First-principles data

the reactant complex of the gas-phase reaction HfCpCl3 + SiCl(OSiH3)3 → HfCl4 + Si(OSiH3)3(cyclo[CHCHCHCHCH]), singlet; second reactant: a molecular model of a chloride; surface modeled: silica / ωB97X-D3(BJ) / length of the Hf–C bond that is cleaved in the reaction: 2.47 Å / MBO of the Hf–C bond that breaks in the reaction: 1.87 / length of the Si–Cl bond that is cleaved in the reaction: 2.05 Å / MBO of the Si–Cl bond that breaks in the reaction: 1.11 / Hf–Cl distance (bond formed in the reaction): 4.01 Å / MBO of the Hf–Cl bond that forms in the reaction: 0.04
*HCN → *CH + *N on the Co/Si-terminated CoSi2(110) facet / harmonic transition-state theory on r2SCAN+rVV10//rev-vdW-DF2 (remark: the same calculation in rev-vdW-DF2 missed its lab check on barriers) / log10 kf(200 °C) in s⁻¹: 1.6 / log10 kf(300 °C) in s⁻¹: 3.6 / log10 kf(400 °C) in s⁻¹: 5.0 / log10(k_rev/s⁻¹) at 300 °C, per site at unit coverages: 0.0 / log10 of the reaction probability per incident gas molecule at 300 °C: 0.0